Simulation summary

- tetragonal Cs₂GeF₂Cl₄ in I4/mmm, under biaxial strain of +3% in the (001) plane, other dimensions fixed: HSE06 hybrid DFT calculated E_gap 4.7 eV
- K4AuHCl2 in P2/m: HSE06 hybrid DFT calculated E_gap 3.5 eV
- tetragonal SnSbO₂I in I4mm: mTASK calculated E_gap 2.3 eV
- tetragonal TiNbMoZn intermetallic in P4mm, uniaxial [001] strain of -1%: rVV10 calculated E_gap 0.0 eV